Calculations on N incorporated on the S sublattice (N_S) (3-fold site) in MgTi4S8 (R-3m, #166) (site fraction 1/32) with DFT (LDA) yield a N(E) within ~0.4 eV of EF of 0.438 states/eV per atom. Calculations on Fe6Al2B (P-62m, #189) with r2SCAN+rVV10 yield a N(E) within ~0.4 eV of EF of 0.492 states/eV per atom, a spin polarisation of the electronic states near the Fermi level of -52.46 % and a max. atomic spin moment ms of 2.667 μ_B. With BLYP, we obtain for Zr5SeO7 (R3m, #160) a N(E) within ~0.4 eV of EF of 0.281 states/eV per atom. With DFT-PBEsol, we obtain for W substituting for Mo (next to 3 C and 3 N) in Ta2Mo2CN3 (P3m1) (12.5% W) a N(E) within ~0.4 eV of EF of 0.317 states/eV per atom. With r2SCAN+rVV10, we obtain for cubic Laves phase TiCo2 a N(E) within ~0.4 eV of EF of 1.311 states/eV per atom. Calculations on neutral C at an interstitial site (C_i) in WPd4 (R-3m, #166) (supercell of 35 atoms) with HSE12s yield a N(E) within ~0.4 eV of EF of 0.685 states/eV per atom. Calculations on a neutral Ga interstitial in La2Au4Ga3Sb (P-4m2) (30-atom cell) with BLYP yield a N(E) within ~0.4 eV of EF of 0.467 states/eV per atom. Calculations on Ir incorporated on the Co sublattice (Ir_Co) (site 1 of 2) in LaYCo2 (C2, #5) (site fraction 1/14) with vdW-DF-cx yield a N(E) within ~0.4 eV of EF of 1.227 states/eV per atom.